TiNbCo4 (space group F-43m) / DFT (PBEsol) / volumetric mass density: 8.740 g/cm^3 / average nearest-neighbor distance ⟨dNN⟩: 2.455 Å / length of lattice vector a: 6.590 Å / average of the 16 shortest interatomic distances from the Ti site: 2.761 Å
GeTi3O8 (space group C222), on the lattice of HfTi3O8 / optB88-vdW / calculated band gap Eg: 2.26 eV
rocksalt SnTe / DFT (r2SCAN) / polycrystalline P-wave velocity: 3.654 km/s / speed of sound (shear waves, polycrystal): 2.188 km/s / θD from the mean sound velocity: 226.7 K [measured: longitudinal speed of sound = 3005 m/s, transverse speed of sound = 1750 m/s (ultrasonic pulse echo), Debye temperature = 170.5 K (NaCl structure, from elastic constants, from room-temperature elastic constants)]
Si3GeSn2 (space group Imm2) / PBE+D3(BJ) / volume: 25.2 A^3/atom